Calculated properties

PBEsol gives SrPbSn2O6 (I-42m) a cell volume per atom of 13.4 Å³ per atom.
r2SCAN predicts that GaFeTa₂O₈ (Cm) has a cell volume per atom of 12.7 Å³ per atom.
r2SCAN predicts that Ta₇Ni (I4/mmm) has a cell volume per atom of 17.2 Å³ per atom.
PET-MAD-S 1.6+D3(BJ) (machine-learned potential) gives MgSc₂Te₄ (R3̄m) a cell volume per atom of 28.8 Å³ per atom.
r²SCAN+D3(BJ) predicts that C₄H₆Te₄ (P2₁/c) has a cell volume per atom of 15.1 Å³ per atom.
HSEsol predicts that NbNi5 (C2/m) has a cell volume per atom of 11.1 Å³ per atom.
CHGNet 0.3.0 (machine-learned potential) gives Hg₄Se₃Te (R3m) (-2% biaxial strain in the (0001) plane) a cell volume per atom of 32.1 Å³ per atom.
MACE-MPA-0 (machine-learned potential) gives CdSnAs2 (Ama2) a cell volume per atom of 29.7 Å³ per atom.
PBEsol predicts that Mg₂Ru₃O₈ (C2/m) has a cell volume per atom of 10.7 Å³ per atom.
PBEsol gives Hf₂Pt₃Cu₃ (Pmmm) (at 1.5 GPa) a cell volume per atom of 14.9 Å³ per atom.
PBEsol gives Nb₄Ru₄CN₃ (Amm2) a cell volume per atom of 11.8 Å³ per atom.
r2SCAN gives Ba₄Zn₂N₂AsP (Pm) a cell volume per atom of 25.6 Å³ per atom.
HSE06 gives Pb₄SnSe₃Te₂ (I4mm) (+2% biaxial strain in the (001) plane) a cell volume per atom of 32.4 Å³ per atom.
r2SCAN predicts that C₃Si₃N₈ (P6̄) has a cell volume per atom of 8.2 Å³ per atom.
SevenNet-0 (machine-learned potential) gives RbGeBi (P6₃mc) a cell volume per atom of 39.0 Å³ per atom.
PET-OMat-S (machine-learned potential) gives FeCu₃ (Cmcm) (remark: doubtful) a cell volume per atom of 12.0 Å³ per atom.